DFT results

crystal	space group	functional	result
AuNi3Sb4Sr2	No. 115	DFT (r2SCAN)	Sr 4d PDOS at EF (states/eV/Sr atom) 0.25; Ni 3d PDOS at EF (states/eV/Ni atom) 0.60; Au 5d PDOS at EF (states/eV/Au atom) 0.11; Sb 5s PDOS at EF (states/eV/Sb atom) 0.041; Sb 5p PDOS at EF (states/eV/Sb atom) 0.37
AuH4I3N	No. 2	r2SCAN+rVV10	N 2p PDOS at EF (states/eV/N atom) 0.001; H 1s PDOS at EF (states/eV/H atom) 0.001; Au 5d PDOS at EF (states/eV/Au atom) 0.15; I 5p PDOS at EF (states/eV/I atom) 0.15
Co2Ni4Sc	No. 139	DFT (r2SCAN)	Sc 3d PDOS at EF (states/eV/Sc atom) 0.51; Co 3d PDOS at EF (states/eV/Co atom) 0.92; Ni 3d PDOS at EF (states/eV/Ni atom) 1.18
Ba2GdO4	I4/mmm	DFT (r2SCAN)	Ba 5d PDOS at EF (states/eV/Ba atom) 0.093; Gd 5d PDOS at EF (states/eV/Gd atom) 0.029; Gd 4f PDOS at EF (states/eV/Gd atom) 0.49; O 2p PDOS at EF (states/eV/O atom) 0.90
Fe2PtCu	P4/mmm	DFT (r2SCAN)	Fe 3d PDOS at EF (states/eV/Fe atom) 0.67; Pt 5d PDOS at EF (states/eV/Pt atom) 0.21; Cu 3d PDOS at EF (states/eV/Cu atom) 0.16
SrAu4Al4	I4/m	DFT (r2SCAN)	Sr 4d PDOS at EF (states/eV/Sr atom) 0.38; Au 5d PDOS at EF (states/eV/Au atom) 0.032; Al 3p PDOS at EF (states/eV/Al atom) 0.16
La2Pd4CuAs3	P-4m2	DFT (r2SCAN)	La 5d PDOS at EF (states/eV/La atom) 0.42; La 4f PDOS at EF (states/eV/La atom) 0.086; Pd 4d PDOS at EF (states/eV/Pd atom) 0.25; Cu 3d PDOS at EF (states/eV/Cu atom) 0.088; As 4s PDOS at EF (states/eV/As atom) 0.022; As 4p PDOS at EF (states/eV/As atom) 0.34
IrMgPdY	No. 216	DFT (r2SCAN)	Y 4d PDOS at EF (states/eV/Y atom) 0.29; Ir 5d PDOS at EF (states/eV/Ir atom) 0.21; Pd 4d PDOS at EF (states/eV/Pd atom) 0.14
InPt4	No. 87	DFT (r2SCAN)	Pt 5d PDOS at EF (states/eV/Pt atom) 0.98; In 5s PDOS at EF (states/eV/In atom) 0.024; In 5p PDOS at EF (states/eV/In atom) 0.21
IrNbTi4	No. 12	DFT (r2SCAN)	Ti 3d PDOS at EF (states/eV/Ti atom) 1.10; Nb 4d PDOS at EF (states/eV/Nb atom) 0.74; Ir 5d PDOS at EF (states/eV/Ir atom) 0.19
CoKO8Tc2	No. 147	r2SCAN+U	Co 3d PDOS at EF (states/eV/Co atom) 0.32; Tc 4d PDOS at EF (states/eV/Tc atom) 1.15; O 2p PDOS at EF (states/eV/O atom) 0.26
Ag5Se5Sn	No. 12	DFT (r2SCAN)	Ag 4d PDOS at EF (states/eV/Ag atom) 0.17; Sn 5s PDOS at EF (states/eV/Sn atom) 0.21; Sn 5p PDOS at EF (states/eV/Sn atom) 0.092; Se 4p PDOS at EF (states/eV/Se atom) 0.58